crystal, space group, case, theory, remark, result
"In-Ga-Zn oxide (amorphous, 1:1:2 metal atomic ratio)", -, "O atom (bonded to 1 Ga and 2 Zn; 3.30 Å from the defect) at an O vacancy (charge 0; the missing O was bonded to 2 Ga and 1 Zn; nearest metals Ga at 1.5 Å, Ga at 1.8 Å, Ga at 3.2 Å, Zn at 3.3 Å and Zn at 3.4 Å)", DFT-r2SCAN, such values missed their lab check; a learned potential made the glass; includes a lasting rearrangement of the glass, C_Q(¹⁷O) 5.98 MHz; EFG asymmetry parameter η 0.84
GaAs, F-43m, "P_As at the (111) intrinsic stacking fault, charge state 0", r²SCAN (VASP), not checked against measurements, "E_seg at the site nearest the fault plane, negative for binding 0.008 eV; ΔE_seg (most favorable site near the fault, negative = segregation favored) 0.000 eV"
a-SiO₂, -, "reaction Si-O + CH3OH → Si-OCH3 + H-O of one molecule with one Si-O bond, for one representative 1.62 Å Si–O bond, attacked Si coordinated by 4 O, leaving O by 2 Si, Si–O–Si angle 142°", r²SCAN+rVV10, not checked against measurements; a learned potential made the glass, reactant complex energy with respect to the isolated molecule and the empty glass -0.58 eV
amorphous Si₃N₄ with 4.3 NH₂ and 4.3 NH per 100 Å² of surface, -, "reaction Mo(cht)(CO)3 → Mo(cht)(CO)2* + CO (Mo(cht)(CO)3 = tricarbonyl(cycloheptatriene)molybdenum) at a full inhibitor layer of acetic acid (bound by AcOH + NH2* → C2H3O2* + NH3; 4.3 per nm²), less one molecule per cell,, 1.16 nm² supercell, gas pressure 10 Pa", transition-state theory on rev-vdW-DF2//r²SCAN+rVV10, not checked against measurements; its edge-sharing tetrahedra may be unusually reactive; one patch of a glass that a learned potential made; the slab has a lower form; with estimated vibrations, "log10 of the net rate per site in s⁻¹ at 150 °C, ignoring competing reactions -15.1; log10 of the net rate per site in s⁻¹ at 250 °C, ignoring competing reactions -12.5; log10 of the net rate per site in s⁻¹ at 350 °C, ignoring competing reactions -10.7"
gas-phase reaction InMe2(iPr) → InHMe2 + propene, -, -, PBE0-D3(BJ), -, magnitude of the imaginary vibrational frequency at the first-order saddle point 915 1/cm; transition-state C-H bond length (bond being broken) 1.647 Å; transition-state In-C bond length (bond being broken) 2.399 Å; R_TS(In-H) for bond formation 1.882 Å
the gas-phase dissociative electron attachment e⁻ + W(NtBu)(NMe2)2 → W(NtBu)(NMe2)⁻ + NMe2, -, -, B2GP-PLYP-D3(BJ)//ωB97X-D3(BJ), not checked against measurements; a ground state's spin is unsure, 0 K thermochemical limit for the reaction 3.29 eV
gas-phase reaction VMeCl3 → VCl3 + Me, -, -, a collision-limit estimate on CCSD(T)//PBE0-D3(BJ), not checked against measurements; the program warned about an electronic state, log10 of the upper limit to the high-pressure-limit rate constant (s⁻¹) at 200 °C -3.9; log10 of the upper limit to the high-pressure-limit rate constant (s⁻¹) at 300 °C -0.2; log10 of the upper limit to the high-pressure-limit rate constant (s⁻¹) at 400 °C 2.5
HfN, Fm-3m, Ta on Hf's site, DFT-r2SCAN, not checked against measurements, "E_sol(Ta), μ_Ta = E_bulk(Ta), μ_Hf = E_bulk(Hf) 1.73 eV"
the gas-phase dissociative ionization e⁻ + SiCl(NMe2)2 → SiCl(NMe2) + NMe2⁺ + 2 e⁻, -, -, PBE0-D3(BJ)//ωB97X-D3(BJ), "not checked against measurements; a ground state's spin is unsure; the ion is taken intact, though it has a lower isomer", 0 K thermochemical limit for the reaction 10.66 eV
clean Ru(0001) surface, -, "N atom (in C4H12N2Si; bonded to 2 C and Si, and to Ru of the surface) of reacted SiH2(NMe2)2 (split into C4H13N2Si (on Ru) and H (on Ru)), θ = 0.99 nm⁻²", PBEsol ΔSCF on r²SCAN+rVV10 geometries, "its lab check passed, but had no case like this; other products may be lower", "N 1s BE (vs. E_F, one-point calibration to experiment) 399.02 eV"
gas-phase dissociative ionization e⁻ + SiH2(OtBu) → SiH2⁺ + OtBu + 2 e⁻, -, -, B2GP-PLYP-D3(BJ)//ωB97X-D3(BJ), not checked against measurements, 0 K thermochemical limit for the reaction 12.79 eV
hydrogen interstitial (H_i) in a-In-Ga-Zn-O with In:Ga:Zn = 2:3:1, -, "defect charge -1, H bridging Ga and Zn at 1.67 and 1.69 Å respectively, H to nearest O 2.55 Å", DFT-r2SCAN, a learned potential made the glass; this method's wavenumbers just missed their lab check, ω_max of H (harmonic) 1731 1/cm; net Bader charge of H -0.46 e
CsCl-type LiPb, -, -, RPBE, not checked against measurements; the phonons aren't converged; the lattice has imaginary phonons at 295 K in one or more functionals, ρλ at constant λ 8.93 ×10⁻¹⁶ Ω m²
HCHO on an amorphous HfO₂ film surface with [OH] = 6.7 nm⁻², -, "coverage 0.84 per nm², reacted: CH3O2 (with OH from the surface, on Hf)", HSE06-D3//r²SCAN+rVV10, "not checked against measurements; one small patch, and a learned potential made the glass; other products may be lower", reactive adsorption energy relative to the gas-phase molecule (negative = exothermic) -1.16 eV
alpha-SnO, P4/nmm, "Be on Sn's site, with the pure elements as reservoirs", DFT-HSE06, an unsure finite-size correction; not checked against measurements, defect formation energy at mid-gap -1.51 eV; ground-state defect charge for E_F − E_V = E_g/2 0.00 e; formation energy E_f of the defect with charge 0 for a Fermi level at the top of the valence band -1.51 eV
RhCl dissociation step (RhCl(a) → Rh(a) + Cl(a)) on Rh(211) with an existing oxygen adlayer of 7.5 atoms/nm², -, slab cell with a surface area of 1.07 nm², RPBE//rev-vdW-DF2, "this method puts whole depositions too far uphill; the layer rearranges into a higher form than its reference, and a lower one may exist", reaction energy with each species adsorbed separately 0.25 eV